PBEsol predicts that ScSO (Cm) has a static dielectric constant ε0 of 19.6.